Compound	Space group	System	Functional	Remark	Binding energy to the dislocation (positive if they attract, Fermi level at mid-gap, charge 0 at the core and +1 in the bulk) [eV]	Binding energy to the dislocation (positive if they attract, charge +1) [eV]	Binding energy to the dislocation (positive if they attract, charge 0) [eV]
SiC (silicon carbide)	F$\bar{4}$3m	substitutional N on the Si site at the C-core 30° Shockley partial, Burgers vector 1/6⟨112⟩, line along ⟨110⟩, glide plane (111), core structure: glide set, with its core atoms paired along the line, one defect per 12.3 Å of line	HSE06 on r2SCAN geometries	the same calculation in r2SCAN missed its lab check in Si	1.10	0.83	1.84